{"formula": "amorphous SiO2 with a surface OH density of 4.1 nm⁻²", "case": "C atom (in a molecule with no bond to the surface; bonded to 2 H, C and Ru) of intact adsorbed RuCpEt(CO)2, surface coverage 0.69 nm⁻²", "xc": "r2SCAN on r2SCAN+rVV10 geometries", "remark": "one small patch, and a learned potential made the glass; the surface is metastable, as it has a lower form", "Bader charge of C (ground state) [e]": -0.16, "Bader charge of C (with the core hole, counting its charge) [e]": -1.06, "adsorbate's gain of Bader electrons with the core hole (which overstates the charge transfer)": 0.05}